amorphous SiOCN with 11% H (modelled as Si40O40N18C10H14), reaction Si-N + HBr → Si-Br + H-N of one molecule with one Si-N bond, at one 1.75 Å bond picked for a low transition state and for a low product, with the attacked Si bonded to 2 O and 2 N, and the leaving N to 3 Si at angles of 125° and 126° to the bond, at the transition state
functional: r²SCAN+rVV10
remark: the glass is a bond-switching model; the highest of 2 saddles
q_Bader(attacked Si): 3.06 e
Bader charge of the leaving nitrogen: -2.00 e
Bader charge q of the Br from the incoming molecule: -0.68 e
Bader charge of the transferred hydrogen: 0.45 e

a-InGaZnO4 (6.9 OH/nm²), F atom (bonded to C; one of 6 alike) of intact adsorbed hexafluoroacetylacetone (enol), at a coverage of 0.86/nm²
functional: r²SCAN ΔSCF on r²SCAN+rVV10 geometries
remark: not checked against measurements; one small patch, and a learned potential made the glass; the surface is metastable, as it has a lower form; at best metastable, as a reacted form is lower; a bond of the surface opens
F 1s chemical shift relative to F bonded to C in gas-phase Hhfac, mean over 6 alike atoms: -1.35 eV
initial-state part of the F 1s shift (relative to F bonded to C in gaseous Hhfac, a mean over 6 such atoms): -0.54 eV
final-state (screening) part of the F 1s shift (relative to F bonded to C in gaseous Hhfac, a mean over 6 such atoms): -0.81 eV

scandium-doped HfO2 in the polar Pca2_1 phase, Sc on 12.5% of cation sites with compensating V_O on 3.12% of O sites, ε = +2% (biaxial), (111) film, Hf28Sc4O62 SQS supercell, uniform P reversal along the tetragonal-mediated path
functional: PBEsol
remark: the same calculation in r2SCAN+rVV10 missed its lab check; the tetragonal structure is distorted; real films switch at far lower fields
ideal coercive field from the steepest point of the switching energy profile, forward: 13.2 MV/cm
E_c (intrinsic, max. path slope, backward): 19.1 MV/cm

lone Mn adatom on stepped Mg(0001) at the B step (triangular microfacet)
functional: transition-state theory on PBEsol with r²SCAN+rVV10's prefactor
remark: the same calculation in r2SCAN+rVV10 missed its lab check on barriers; the prefactor is assumed, and may be tenfold off; only a scale, as the barrier is under 3 kT
exchange rate per path for step descent at 25 °C: 4.2e+11 s⁻¹
exchange rate per path for step descent at 100 °C: 5.1e+11 s⁻¹
exchange rate per path for step descent at 250 °C: 6.2e+11 s⁻¹
exchange rate per path for step descent at 400 °C: 7e+11 s⁻¹

glassy HfO2, reaction Hf-O + H2S → Hf-SH + H-O of one molecule with one Hf-O bond, attack on the Hf of one HfO6 unit, at a 2.08 Å bond selected for a low-lying TS and product, leaving O shared by 3 Hf at 106° and 147° to that bond
functional: r²SCAN on r²SCAN+rVV10 geometries
remark: barely checked against measurements; a learned potential made the glass; other bonds change too; probably about 0.2 eV too low, to judge by coupled cluster on molecules; the search is unsure in glasses with a metal; the highest of 2 saddles; the attacked bond doesn't fully break; a higher saddle may lie on the way
E(TS) − E(free molecule) − E(empty glass): 2.02 eV
activation energy E_a from the lowest-energy pre-reaction state at the bond: 1.20 eV

amorphous In-Ga-O with In:Ga = 3:1, O atom (bonded to 3 In; 3.47 Å from the defect) at interstitial H (charge -1; as H on metal; nearest metals In at 1.8 Å, In at 2.3 Å, Ga at 2.4 Å, Ga at 2.6 Å and Ga at 2.9 Å)
functional: LAK on r²SCAN geometries
remark: such values missed their lab check; a learned potential made the glass; it may ionize in a larger cell; usually not the lowest form at this charge
¹⁷O quadrupolar coupling constant C_Q: 3.64 MHz

β-phase Si3N4 (10-10) surface functionalized with NH2 at 4.5 groups/nm² and NH at 4.5 groups/nm², etch step (*N)Si(OH)3 + H2O(g) → *NH + Si(OH)4(g) (H2O breaking the last Si-N back bond, with a neighbouring group of the surface as the proton's relay; once the site has reacted with 2 H2O; the site also has a dative bond to *NH2), in-plane cell area of 1.32 nm²
functional: HSE06-D3(BJ)//r²SCAN+rVV10
remark: other bonds change too
calculated electronic gap of the thin product slab (surface states included, no gas-phase products present): 4.54 eV
E_HOMO of the reacted slab (E_vac = 0, any gas product removed): -5.44 eV
lowest unoccupied orbital energy ε_LUMO of the slab relative to E_vac (post-step, any volatile product removed): -0.90 eV

gaseous Te(NH2)(NEt2), name: amido(diethylamido)tellurium
functional: PBE0-D3(BJ)//ωB97X-D3(BJ)
remark: not checked against measurements
vertical ionization energy: 7.76 eV
adiabatic electron affinity: 0.43 eV
vertical photodetachment energy of the anion: 1.68 eV